First-principles data

We ran r2SCAN+rVV10 on the band of the bend of OH bonded to Si (mixed with the Si-O stretch of OH bonded to Si; the lower in wavenumber of 2 such; 3 modes per cell) at the reacting site after the step O-H* + HfCl4 → O-HfCl3* + HCl on a-SiO₂ terminated by OH at an areal density of 4.1 nm⁻² (slab model with a cell area of 1.5 nm²) (remark: such values missed their lab check in r2SCAN+rVV10; one small patch, and a learned potential made the glass; the product may have lower forms) and found that its intensity-weighted band centre (harmonic) is 882 cm^-1. We ran r2SCAN+rVV10 on a loss peak (mostly the umbrella of CH3 bonded to Ge) in the infrared difference spectrum (after less before, reacting groups only, field normal to the surface, 20 cm-1 line width) of the step CH3* + H* → CH4(g) (at two bonded surface atoms (Ge-CH3 and Ge-H)) on H/Si(110) (H-capped everywhere but the reacting site) (slab model with a cell area of 1.3 nm²) (remark: the product may have lower forms) and found that its harmonic frequency ω is 1230 cm^-1. We ran rev-vdW-DF2 on the band of the C-C stretch of CH3 bonded to C (mixed with the symmetric N-C stretch of CH bonded to two C and N; Ru-N stretch of N bonded to two C and Ru; the 4th highest in wavenumber of 4 such; one mode per cell) at the reacting site after the step SiH3(NiPr2) → SiH3* + NiPr2* on bare (0001)-oriented Ru (slab model with a cell area of 1.0 nm²) (remark: such values missed their lab check in r2SCAN+rVV10; the product may have lower forms) and found that its harmonic frequency ω is 761 cm^-1. When the band of the Si-N stretch of NH2 bonded to Si (the lower in wavenumber of 2 such; one mode per cell) at the reacting site after the step N-HfCl(NH2)2* + NH3 → N-Hf(NH2)3* + HCl (earlier: HfCl4 binds at N-H and loses Cl as HCl, then NH3 replaces the grafted group's Cl with NH2, releasing HCl (twice)) on β-phase Si₃N₄ (0001) surface with areal densities of 6.0 NH₂/nm² and 6.0 NH/nm² (slab model with a cell area of 1.5 nm²) is calculated with rev-vdW-DF2 (remark: such values missed their lab check in r2SCAN+rVV10; the product may have lower forms; less sure, as it couples to atoms that were held), the harmonic frequency ω is 782 cm^-1. We ran PBEsol on the band of the rock of CH3 bonded to C (mixed with the twist of CH2 bonded to C and Ir; the highest in wavenumber of 3 such; 2 modes per cell) at the reacting site after the step ZnEt* → Zn* + Et* (earlier: ZnEt2 dissociates at its bond to Et) on bare (111)-oriented Ir (slab model with a cell area of 1.0 nm²) (remark: such values missed their lab check in r2SCAN+rVV10; the product may have lower forms) and found that its intensity-weighted band centre (harmonic) is 1161 cm^-1. When the band of the skeletal bend at N bonded to two C and Hf (mixed with the skeletal bend at Hf bonded to Ge and three N; the higher in wavenumber of 2 such; one mode per cell) at the reacting site after the step Ge-H* + Hf(NEtMe)4 → Ge-Hf(NEtMe)3* + HNEtMe on Ge(100)-(2×1), with one H on each dimer atom (1.3 nm² cell) is calculated with rev-vdW-DF2 (remark: the product may have lower forms), the harmonic frequency ω is 415 cm^-1. When an As_N-B_Ga pair in hexagonal GaN (charge 0, Cs symmetry, local vibrational mode: the 4th highest of 5, in a phonon gap) is calculated with r2SCAN (remark: its lab check passed, but had no case like this), the harmonic frequency ω is 432 cm^-1 and the harmonic LVM frequency for ¹⁰B instead of ¹¹B at the defect B site is 436 cm^-1. When the band of the bend of OH bonded to two Al and Ti (mixed with the bend of OH bonded to two Al; the highest in wavenumber of 4 such; one mode per cell) at the reacting site after the step O-SiMe3* + TiCl4 → O-TiCl3* + SiMe3Cl (earlier: SiMe3(NMe2) binds at O-H and loses NMe2 as HNMe2) on OH-terminated α-Al₂O₃(0001) with 15.3 bridging OH nm⁻² (slab model with a cell area of 1.4 nm²) is calculated with PBEsol (remark: such values missed their lab check in r2SCAN+rVV10; the product may have lower forms), the harmonic frequency ω is 1148 cm^-1. When B on Si's site next to interstitial O in 4H-SiC [P63mc] (4H polytype, charge 0, C1 but nearly Cs symmetry, local vibrational mode: the 3rd highest of 3) is calculated with RPBE at r2SCAN's lattice (remark: may lie within the host's longitudinal optical band), the harmonic frequency ω is 975 cm^-1. We ran r2SCAN+rVV10 on the band of the O-H stretch of OH bonded to Ga and In (one mode per cell) at the reacting site after the step O-SiH2(NHtBu)* + H2O → O-SiH2(OH)* + tBuNH2 (earlier: SiH2(NHtBu)2 binds at O-H and loses NHtBu as tBuNH2) on a-InGaZnO₄ terminated by OH at an areal density of 6.9 nm⁻² (slab model with a cell area of 1.2 nm²) (remark: such values missed their lab check in r2SCAN+rVV10; one small patch, and a learned potential made the glass; the product may have lower forms) and found that its harmonic frequency ω is 3754 cm^-1, its anharmonic vibrational frequency in the Morse approximation is 3566 cm^-1 and its harmonic wavenumber ν̃ of the deuterated analogue (D instead of H) is 2732 cm^-1.